DFT results

Task: estimate the SCAN result for inverse perovskite Sr₃SnO (under uniaxial strain of +1.6% in the [001] direction).
Answer: ΔE vs. the undeformed cell 1.881 meV/atom and axial stress under uniaxial loading (tensile positive) 1.373 GPa

Q: What does PET-OMat-S (machine-learned potential) give for Cd3HgTl4Cl4 [I-42m] (+2.4% biaxial strain in the (001) plane, other dimensions held)?
A: The ΔE vs. the undeformed cell is 3.782 meV/atom and the average in-plane stress (tensile positive) is 0.737 GPa.

Q: What does r2SCAN give for SnPbGe3Si3 [Pm] (+0.8% biaxial strain in the (001) plane)?
A: The ΔE vs. the undeformed cell is 1.480 meV/atom and the average in-plane stress (tensile positive) is 1.167 GPa.

Task: estimate the r2SCAN result for trigonal magnesium orthosilicate [P3̄m1] (under uniaxial strain of +1.2% in the [11̄00] direction).
Answer: ΔE vs. the undeformed cell 0.642 meV/atom and axial stress under uniaxial loading (tensile positive) 1.615 GPa

Q: What does LAK give for cubic WMo₂Cr [F4̄3m] ((001)-plane biaxial strain: -2.25%)?
A: The ΔE vs. the undeformed cell is 27.88 meV/atom and the average in-plane stress (tensile positive) is -13.21 GPa.

Task: estimate the PBEsol result for hexagonal SiSn [P6̄m2] ((0001)-plane biaxial strain: -2%).
Answer: ΔE vs. the undeformed cell 10.37 meV/atom and average in-plane stress (tensile positive) -3.181 GPa

Task: estimate the EAM (force field) result for trigonal PtPd₂ [P3̄m1] ((0001)-plane biaxial strain: +3%).
Answer: ΔE vs. the undeformed cell 25.01 meV/atom and average in-plane stress (tensile positive) 8.182 GPa

Task: estimate the PBEsol result for cubic AcSCl [F4̄3m] ((111)-plane biaxial strain: -0.5%).
Answer: ΔE vs. the undeformed cell 0.384 meV/atom and average in-plane stress (tensile positive) -0.384 GPa

Q: What does SOGGA give for chalcopyrite zinc tin antimonide (under uniaxial strain of -2% in the [110] direction)?
A: The ΔE vs. the undeformed cell is 2.544 meV/atom and the axial stress under uniaxial loading (tensile positive) is -1.361 GPa.

Task: estimate the SevenNet-l3i5+D3(BJ) (machine-learned potential) result for KSnFI2 [P21/m] (+3% biaxial strain in the (001) plane, other dimensions held) (remark: doubtful: it relaxed to a cell whose proportions differ from the given one's by over 8%).
Answer: ΔE vs. the undeformed cell 6.565 meV/atom and average in-plane stress (tensile positive) 1.008 GPa

Q: What does PBEsol give for SnGeSTe [R3m] (+1.6% biaxial strain in the (0001) plane)?
A: The ΔE vs. the undeformed cell is 3.386 meV/atom and the average in-plane stress (tensile positive) is 1.394 GPa.

Q: What does CHGNet 0.3.0 (machine-learned potential) give for B2Al4P5As [P3m1] (-0.75% biaxial strain in the (0001) plane)?
A: The ΔE vs. the undeformed cell is 0.559 meV/atom and the average in-plane stress (tensile positive) is -0.344 GPa.

Task: estimate the PBEsol result for monoclinic In₄Al₂NSbAs₄ [Pm] (+1.5% strain along [100], no Poisson relaxation).
Answer: ΔE vs. the undeformed cell 1.829 meV/atom and axial stress under uniaxial loading (tensile positive) 1.562 GPa

Task: estimate the LDA result for hexagonal Al₅C₃N [P6₃mc] (under uniaxial strain of +1% in the [112̄0] direction).
Answer: ΔE vs. the undeformed cell 0.989 meV/atom and axial stress under uniaxial loading (tensile positive) 2.910 GPa

Q: What does SG4 give for orthorhombic Cs₂Pb₂I₂Cl₃Br [Amm2] (+5.4% shear, axes [100] and [001])?
A: The ΔE vs. the undeformed cell is 1.286 meV/atom and the shear stress is 0.217 GPa.

Task: estimate the r2SCAN result for tetragonal Y₂BiO₂ [I4/mmm] ((100)-plane biaxial strain: +2.4%) (remark: doubtful).
Answer: ΔE vs. the undeformed cell 7.085 meV/atom

Task: estimate the MS-PBEl result for tetragonal Ta₂Si₃C₄Ge [I4̄m2] ((110)-plane biaxial strain: -3%) (remark: doubtful).
Answer: ΔE vs. the undeformed cell 18.23 meV/atom

Q: What does PET-OMAD-S (machine-learned potential) give for AlB2-type niobium diboride ((101̄0)-plane biaxial strain: -1.6%)?
A: The ΔE vs. the undeformed cell is 7.924 meV/atom and the average in-plane stress (tensile positive) is -9.381 GPa.

Task: estimate the r2SCAN+D3(BJ) result for Ra2AsI [R-3m] (-3% uniaxial strain along [11-20], other dimensions held).
Answer: ΔE vs. the undeformed cell 6.109 meV/atom and axial stress under uniaxial loading (tensile positive) -1.475 GPa

Q: What does WC give for rhombohedral Ca₂SSe [R3̄m] (biaxially strained by +1.5% in the (0001) plane, cell otherwise fixed)?
A: The ΔE vs. the undeformed cell is 3.831 meV/atom and the average in-plane stress (tensile positive) is 1.883 GPa.

Task: estimate the LDA result for trigonal In₃AlP₂As₂ [P3m1] (-4.5% strain along [11̄00], no Poisson relaxation).
Answer: ΔE vs. the undeformed cell 18.69 meV/atom and axial stress under uniaxial loading (tensile positive) -5.445 GPa

Task: estimate the PBEsol result for orthorhombic Ba₄BiAsO₈ [Cmmm] (+1.5% strain along [100], no Poisson relaxation).
Answer: ΔE vs. the undeformed cell 1.837 meV/atom and axial stress under uniaxial loading (tensile positive) 2.347 GPa

Q: What does PET-OMAD-S (machine-learned potential) give for tetragonal aluminum monoxycarbide [I4̄2d] (+2% strain along [100], no Poisson relaxation)?
A: The ΔE vs. the undeformed cell is 2.770 meV/atom and the axial stress under uniaxial loading (tensile positive) is 3.931 GPa.

Task: estimate the r2SCAN result for thortveitite (scandium disilicate) [C2/m] (+1% strain along [001], no Poisson relaxation).
Answer: ΔE vs. the undeformed cell 0.942 meV/atom and axial stress under uniaxial loading (tensile positive) 2.603 GPa